First-principles data

Ca2LaSiN (space group P4/mmm, no. 123) was studied in r2SCAN, where its mean Bader basin volume (Ca) equals 14.4 Å³, its mean Bader basin volume (La) equals 23.4 Å³, its mean Bader basin volume (Si) equals 45.6 Å³ and its mean Bader basin volume (N) equals 17.3 Å³. Within r2SCAN+rVV10, C21H15NO3 (space group P-1) is found to have a mean Bader basin volume (C) of 10.1 Å³, a mean Bader basin volume (H) of 6.3 Å³, a mean Bader basin volume (O) of 15.4 Å³ and a mean Bader basin volume (N) of 15.7 Å³. C12H14Cl2N2 (space group Pnnm, no. 58) was studied in r2SCAN+rVV10, where its mean Bader basin volume (C) equals 10.3 Å³, its mean Bader basin volume (H) equals 5.5 Å³, its mean Bader basin volume (N) equals 10.5 Å³ and its mean Bader basin volume (Cl) equals 35.7 Å³. C7NBrF4 (space group Pna21) was studied in r2SCAN+rVV10, where its mean Bader basin volume (C) equals 8.7 Å³, its mean Bader basin volume (N) equals 21.2 Å³, its mean Bader basin volume (Br) equals 32.4 Å³ and its mean Bader basin volume (F) equals 15.2 Å³. Within r2SCAN, Hf2Cr4Ge5 (space group Ibam, no. 72) is found to have a mean Bader basin volume (Hf) of 14.5 Å³, a mean Bader basin volume (Cr) of 11.9 Å³ and a mean Bader basin volume (Ge) of 19.3 Å³. Within r2SCAN+rVV10, C22H28K2O14 (space group P-1) is found to have a mean Bader basin volume (K) of 20.1 Å³, a mean Bader basin volume (H) of 3.7 Å³, a mean Bader basin volume (C) of 10.0 Å³ and a mean Bader basin volume (O) of 18.1 Å³. Within r2SCAN, Ni2PdZn3 (space group P4/mmm) is found to have a mean Bader basin volume (Ni) of 12.3 Å³, a mean Bader basin volume (Pd) of 16.0 Å³ and a mean Bader basin volume (Zn) of 11.2 Å³. NaIrAs (space group P4/nmm, no. 129) was studied in r2SCAN, where its mean Bader basin volume (Na) equals 9.6 Å³, its mean Bader basin volume (Ir) equals 20.1 Å³ and its mean Bader basin volume (As) equals 27.5 Å³. La2Mg3Al (space group R-3m, no. 166) was studied in r2SCAN, where its mean Bader basin volume (La) equals 29.1 Å³, its mean Bader basin volume (Mg) equals 15.4 Å³ and its mean Bader basin volume (Al) equals 41.6 Å³. Within r2SCAN, NaTaSiO5 (space group C2/c, no. 15) is found to have a mean Bader basin volume (Na) of 8.6 Å³, a mean Bader basin volume (Ta) of 8.8 Å³, a mean Bader basin volume (Si) of 2.8 Å³ and a mean Bader basin volume (O) of 15.5 Å³. SrNiZn2Ga (space group P4/mmm, no. 123) was studied in r2SCAN, where its mean Bader basin volume (Sr) equals 19.6 Å³, its mean Bader basin volume (Ni) equals 15.8 Å³, its mean Bader basin volume (Zn) equals 20.6 Å³ and its mean Bader basin volume (Ga) equals 22.7 Å³. Cs4Np3Si4O17 (space group C2/m) was studied in r2SCAN+U, where its mean Bader basin volume (Cs) equals 35.9 Å³, its mean Bader basin volume (Np) equals 15.8 Å³, its mean Bader basin volume (Si) equals 2.8 Å³ and its mean Bader basin volume (O) equals 17.1 Å³. Mg2AgAu4Al (space group R-3m, no. 166) was studied in r2SCAN, where its mean Bader basin volume (Mg) equals 5.5 Å³, its mean Bader basin volume (Ag) equals 17.5 Å³, its mean Bader basin volume (Au) equals 25.1 Å³ and its mean Bader basin volume (Al) equals 7.2 Å³. RhPtGe4 (space group C2/c, no. 15) was studied in r2SCAN, where its mean Bader basin volume (Rh) equals 18.4 Å³, its mean Bader basin volume (Pt) equals 21.6 Å³ and its mean Bader basin volume (Ge) equals 16.7 Å³. Within r2SCAN, CoSi4 (space group P3_121, no. 152) is found to have a mean Bader basin volume (Co) of 12.8 Å³ and a mean Bader basin volume (Si) of 13.9 Å³. CaBe2Ge2-type GdIr2Si2 was studied in r2SCAN, where its mean Bader basin volume (Gd) equals 16.1 Å³, its mean Bader basin volume (Ir) equals 23.3 Å³ and its mean Bader basin volume (Si) equals 10.6 Å³. Nd2MoC2 (space group P4_2/mnm, no. 136) was studied in r2SCAN, where its mean Bader basin volume (Nd) equals 20.6 Å³, its mean Bader basin volume (Mo) equals 17.6 Å³ and its mean Bader basin volume (C) equals 14.6 Å³. MgAgP (space group P63/mmc) was studied in r2SCAN, where its mean Bader basin volume (Mg) equals 6.5 Å³, its mean Bader basin volume (Ag) equals 21.4 Å³ and its mean Bader basin volume (P) equals 26.3 Å³. Within r2SCAN, ScTi6Ge4 (space group R-3m, no. 166) is found to have a mean Bader basin volume (Sc) of 12.0 Å³, a mean Bader basin volume (Ti) of 12.5 Å³ and a mean Bader basin volume (Ge) of 24.9 Å³. Ba2Mg3Cu2 (space group C2/m, no. 12) was studied in r2SCAN, where its mean Bader basin volume (Ba) equals 32.7 Å³, its mean Bader basin volume (Mg) equals 16.5 Å³ and its mean Bader basin volume (Cu) equals 39.7 Å³. Within r2SCAN, NbFe4In (space group F-43m, no. 216) is found to have a mean Bader basin volume (Nb) of 15.4 Å³, a mean Bader basin volume (Fe) of 12.8 Å³ and a mean Bader basin volume (In) of 17.0 Å³. CaPb2PtO6 (space group Cmmm) was studied in r2SCAN, where its mean Bader basin volume (Ca) equals 12.0 Å³, its mean Bader basin volume (Pb) equals 14.9 Å³, its mean Bader basin volume (Pt) equals 19.4 Å³ and its mean Bader basin volume (O) equals 13.3 Å³. ScZr2Ni9 (space group R-3m, no. 166) was studied in r2SCAN, where its mean Bader basin volume (Sc) equals 10.8 Å³, its mean Bader basin volume (Zr) equals 13.6 Å³ and its mean Bader basin volume (Ni) equals 13.2 Å³. CaPt5Sb2 (space group Immm, no. 71) was studied in r2SCAN, where its mean Bader basin volume (Ca) equals 14.0 Å³, its mean Bader basin volume (Pt) equals 21.1 Å³ and its mean Bader basin volume (Sb) equals 18.6 Å³.